First-principles data

Cs<sub>2</sub>W<sub>3</sub>O<sub>9</sub>(TeO<sub>3</sub>) (P6<sub>3</sub>, no. 173); HSE06; bulk modulus B: 51 GPa